Simulation summary

HISS gives the oxygen vacancy with added NH near the interface of GeO$_2$ on germanium(001) (0.4 Å into the amorphous GeO2 from interface 1) (remark: one site in one model; shallow levels aren't counted) a stable defect charge state q from VBM to CBM of Ge of 0.00 e.